Simulation summary

compound, symmetry, functional, remark, formation energy [eV/atom]
B11 AuTi, -, PET-OMat-S (machine-learned potential), -, -0.5
Ti2InN, P63/mmc, DFT (r2SCAN), -, -1.2
CaPb3Se4, Pm-3m, DFT (PBEsol), -, -0.9
KLaTe2, R-3m, DFT (LDA), -, -1.5
C2WZr, P-6m2, SCAN, doubtful: it includes the strain energy of another functional's geometry, -0.4
B8Hf3Sc, P6/mmm, DFT (PBEsol), -, -1.1
TaTiRu2, P4/mmm, DFT (PBE), -, -0.5
La3Sr, Pm-3m, DFT (r2SCAN), doubtful: it includes the strain energy of another functional's geometry, 0.2
MoNNb, P3m1, DFT (r2SCAN), -, -0.5
Y3Ag2Ir, P-3m1, revTPSS, doubtful: it includes the strain energy of another functional's geometry, -0.5
C4NbTa3, I4/mmm, rev-vdW-DF2, -, -0.7
C15 CaNi2, Fd-3m, DFT (PBEsol), -, -0.2
Au3CuSc4, Im-3m, AM05, -, -0.7
TaRu2Al, P4/mmm, SevenNet-0 (machine-learned potential), -, -0.6
Ag3Pd, Pm-3m, DFT (LDA), -, 0.0
AlC2Nb, P3m1, DFT (PBE), doubtful: it includes the strain energy of another functional's geometry, 0.0